First-principles data

When an unsupported (001) thin film of brookite-phase TiO₂ with 6 cation layers (indexed on a 9.2 × 5.4 × 5.1 Å cell, with 2 HCl taken up on each face per 50 Å² cell) is calculated with r2SCAN+rVV10 (remark: not checked against measurements), the surface stress f along the 5.44 Å cell axis (f > 0 for tension) is 2.43 N/m, the surface stress ⊥ 5.44 Å cell edge (+ tensile, − compressive) is 1.16 N/m and the absolute off-diagonal component of the surface stress tensor, with one axis along the 5.44 Å cell edge is 0.86 N/m.